Calculated properties

Within DFT (PBEsol), Ge2Si (I4/mmm, #139) is found to have an E_form of 0.4 eV per atom. Within PBE+D3(BJ), MoReSe4 (P-6m2, #187) is found to have a ρ_calc of 8.499 g/cm3, a mean nearest-neighbour distance of 2.527 Å, a unit cell dimension a of 3.271 Å, a length of lattice vector c of 12.61 Å and a Se-site bond length averaged over the 3 nearest neighbours of 2.527 Å. Within optB86b-vdW, HfSiO4 (C2, #5) (at 4 GPa) is found to have a computed minimum direct energy gap of 5.192 eV. Within DFT (PBEsol), laffittite (AgHgAsS3) (-3% (001) biaxial strain) (remark: doubtful) is found to have a hole conductivity effective mass (directional harmonic mean) of 0.750 mₑ.